Calculations on Pb$_2$Mg$_4$SSe$_5$ (P3m1) (on the lattice of Pb2Cd4SSe5) with DFT-PBEsol yield a m$_e$* of 0.80 m_0.
With DFT-r2SCAN, we obtain for GeSi$_8$C (R3m) (-1.5% uniaxial strain along [11-20]) a theoretical band gap E$_g$ of 0.00 eV.
With DFT-PBEsol, we obtain for TiTa$_2$Ge$_6$ (C222) (+0.8% uniaxial strain along [001]) a volume of 15.7 Å3/atom.
With vdW-DF2, we obtain for Ir$_2$RhTe$_8$ (P$\bar{1}$) a volume of 29.6 Å3/atom.